| compound | symmetry | theory | formation energy [eV/atom] |
|---|---|---|---|
| Hg2Mo3Te3 | Cmcm | r2SCAN+rVV10 | -0.17 |
| CsKLiGaF6 | F-43m | PBEsol | -2.82 |
| Pb3Zn4S4 | P3m1 | PBEsol | -0.50 |
| PbLaAlS4 | P2_1 | r2SCAN | -1.53 |
| LaIrSn | P-62m | r2SCAN | -0.88 |
| NaAlI4 | I-4 | r2SCAN+rVV10 | -0.97 |
| Sr(PF6)F | P21/m | r2SCAN | -3.32 |
| BaZnTh2N4 | R-3m | r2SCAN+rVV10 | -1.04 |